Calculated properties

Sc$_{5}$N$_{4}$P (space group C2/m, no. 12), ε_[010] = -1.5%, uniaxial / GGA-PBE / longest P–neighbour distance in the first coordination sphere: 2.576 Å / average transverse strain: 0.457 %
In$_{4}$Al$_{2}$P$_{3}$Sb$_{3}$ (space group Cm, no. 8), ε_[100] = +2.4%, uniaxial / r2SCAN meta-GGA / longest P–neighbour distance in the first coordination sphere: 2.610 Å / average transverse strain: -0.639 %
olivine LiMnPO$_{4}$ / GGA-PBE / longest P–neighbour distance in the first coordination sphere: 1.573 Å
NaCrP$_{2}$S$_{7}$ (space group C2, no. 5), +1.2% biaxial strain parallel to (001) / GGA-PBE / longest P–neighbour distance in the first coordination sphere: 2.145 Å / out-of-plane strain normal to (001): -0.646 %
Sr$_{4}$In$_{2}$PN (space group Amm2, no. 38), ε_[100] = +1%, uniaxial / GGA-PBE / longest P–neighbour distance in the first coordination sphere: 2.998 Å / average transverse strain: -0.306 %
Ga$_{3}$Al$_{3}$AsP$_{5}$ (space group P1, no. 1) / GGA-PBE / longest P–neighbour distance in the first coordination sphere: 2.403 Å
In$_{2}$Al$_{2}$As$_{2}$SbP (space group Pm, no. 6), -2% biaxial strain parallel to (100) / GGA-PBE / longest P–neighbour distance in the first coordination sphere: 2.620 Å / out-of-plane strain normal to (100): 1.973 %
Pb$_{2}$P$_{2}$O$_{7}$ (space group P2$_{1}$/c, no. 14), +4.5% biaxial strain parallel to (001) / GGA-PBEsol / longest P–neighbour distance in the first coordination sphere: 1.600 Å / out-of-plane strain normal to (001): -0.395 %
CdP4 (space group P21/c), +0.75% uniaxial strain along [001] / GGA-PBEsol / longest P–neighbour distance in the first coordination sphere: 2.273 Å / average transverse strain: -0.218 %
Sb$_{2}$AsPO$_{10}$ (space group C2, no. 5), ε_[001] = -0.75%, uniaxial / GGA-PBE / longest P–neighbour distance in the first coordination sphere: 1.560 Å / average transverse strain: 0.056 %
InGaAlP3 (space group Cm), -1.6% biaxial strain in the (100) plane / r2SCAN meta-GGA / longest P–neighbour distance in the first coordination sphere: 2.545 Å / out-of-plane strain normal to (100): 1.012 %
Mg$_{3}$PAs (space group Pmm2, no. 25) / GGA-PBEsol / longest P–neighbour distance in the first coordination sphere: 2.639 Å
α-WP$_{2}$, under 1.5 GPa / r2SCAN meta-GGA / longest P–neighbour distance in the first coordination sphere: 2.742 Å / volumetric change: -0.776 %
Sc$_{3}$RuIr$_{2}$P$_{3}$ (space group Amm2, no. 38), +2% biaxial strain parallel to (010) / GGA-PBEsol / longest P–neighbour distance in the first coordination sphere: 2.747 Å / out-of-plane strain normal to (010): -1.334 %
Ga3NPAs (space group Cm), +0.5% biaxial strain in the (001) plane / GGA-PBEsol / longest P–neighbour distance in the first coordination sphere: 2.385 Å / out-of-plane strain normal to (001): -0.418 %
Ga5P2As3 (space group Cm), +3% uniaxial strain along [100] / GGA-PBEsol / longest P–neighbour distance in the first coordination sphere: 2.412 Å / average transverse strain: -0.549 %
GaB$_{5}$N$_{4}$P$_{2}$ (space group Amm2, no. 38), under 3 GPa / PBE+D3(BJ) / longest P–neighbour distance in the first coordination sphere: 1.792 Å / volumetric change: -6.946 %
B$_{4}$P$_{2}$AsSb (space group Pmm2, no. 25), ε_[001] = +2%, uniaxial / r2SCAN meta-GGA / longest P–neighbour distance in the first coordination sphere: 2.030 Å / average transverse strain: -0.351 %
GaB$_{3}$N$_{3}$P (space group Pmm2, no. 25), under 2 GPa / rev-vdW-DF2 / longest P–neighbour distance in the first coordination sphere: 1.879 Å / volumetric change: -5.456 %
MnPS3 (space group C2/m), +0.8% biaxial strain in the (001) plane / rev-vdW-DF2 / longest P–neighbour distance in the first coordination sphere: 2.207 Å / out-of-plane strain normal to (001): -0.330 %
Ga$_{4}$P$_{2}$AsSb (space group Pmm2, no. 25), +1% biaxial strain parallel to (100) / GGA-PBE / longest P–neighbour distance in the first coordination sphere: 2.453 Å / out-of-plane strain normal to (100): -0.472 %
In$_{8}$P$_{7}$As (space group Cm, no. 8), -3% biaxial strain parallel to (010) / r2SCAN meta-GGA / longest P–neighbour distance in the first coordination sphere: 2.550 Å / out-of-plane strain normal to (010): 2.298 %
K$_{2}$NaGaP$_{2}$ (space group Ibam, no. 72), ε_[010] = -1.5%, uniaxial / GGA-PBE / longest P–neighbour distance in the first coordination sphere: 2.478 Å / average transverse strain: 0.470 %
InAuAl2P4 (space group Pmm2), -0.8% uniaxial strain along [010] / GGA-PBEsol / longest P–neighbour distance in the first coordination sphere: 2.555 Å / average transverse strain: 0.281 %
Ta$_{3}$Nb$_{3}$As$_{2}$P$_{4}$ (space group Cm, no. 8), -1% biaxial strain parallel to (001) / GGA-PBE / longest P–neighbour distance in the first coordination sphere: 2.571 Å / out-of-plane strain normal to (001): 0.903 %
In$_{5}$GaP$_{6}$ (space group Pm, no. 6), ε_[010] = -4.5%, uniaxial / DFT-LDA / longest P–neighbour distance in the first coordination sphere: 2.558 Å / average transverse strain: 1.220 %
Al$_{3}$InP$_{4}$ (space group Amm2, no. 38), ε_[100] = +2.25%, uniaxial / GGA-PBE / longest P–neighbour distance in the first coordination sphere: 2.541 Å / average transverse strain: -0.581 %
β-CrPO$_{4}$ (space group Cmcm, no. 63) / r2SCAN meta-GGA (remark: not the ground state) / longest P–neighbour distance in the first coordination sphere: 1.577 Å
Ga3P2As (space group Imm2), -2.4% uniaxial strain along [001] / GGA-PBE / longest P–neighbour distance in the first coordination sphere: 2.391 Å / average transverse strain: 0.748 %
Ga$_{2}$Al$_{2}$PAs$_{3}$ (space group Cm, no. 8), ε_[100] = +2%, uniaxial / GGA-PBEsol / longest P–neighbour distance in the first coordination sphere: 2.397 Å / average transverse strain: -0.412 %
Ga$_{4}$Al$_{4}$P$_{3}$As$_{5}$ (space group Pm, no. 6), ε_[010] = -1.6%, uniaxial / GGA-PBEsol / longest P–neighbour distance in the first coordination sphere: 2.387 Å / average transverse strain: 0.374 %
GaAlP$_{2}$ (space group Pmc2$_{1}$, no. 26), ε_[001] = +2.4%, uniaxial / GGA-PBEsol / longest P–neighbour distance in the first coordination sphere: 2.406 Å / average transverse strain: -0.439 %